Computed values

At the AMSET without the carriers' screening of phonons (r2SCAN's bands fitted to HSE06's, with spin-orbit coupling) level, BaAlSiH in P3m1 shows a hole mobility at p = 10¹⁹ cm⁻³ and 300 K (AMSET) of 43 cm²/Vs, a 1/τ_POP (holes, pure crystal, 300 K) of 26.7 per ps and a Fröhlich scattering fraction for holes in the impurity-free crystal at 300 K of 88 %.